compound  case  theory  remark  net Ru growth per cycle at 100 °C [atoms/nm²]
thermal ALD Ru on Ru(10-11), pulse sequence Ru(C5H5)(CO)2(C2H5) → O3  doses: 10 Pa for 2 s then 100 Pa for 10 s, with 5 s purges  a mean-field microkinetic model on rev-vdW-DF2 (worse than guessing on published processes)  this model missed its lab check; the model has no sink for the precursor's carbon, so any that stays limits growth; saturation is unsure, as dense layers rebuild the surface; no growth of Ru, with solid RuO2 favoured; that may be false, as this functional puts deposition too far uphill  0.00